{"compound": "KNaAg2Te2", "space_group": "P-3m1", "method": "LDA", "remark": "doubtful: it includes the strain energy of another functional's geometry", "enthalpy of formation [eV atom⁻¹]": -0.53}